r2SCAN run on BP, doped with 10^19.6 cm⁻³ Si, grown at 1100 °C with anion share 0.5 and 10^−1 bar of hydrogen, annealed at 700 °C finished: log10 of the holes per cm³ = 19.42, acceptor level = 0.0762 eV, log10 of the solubility per cm³ = 18.71, supersaturation = 0.382 eV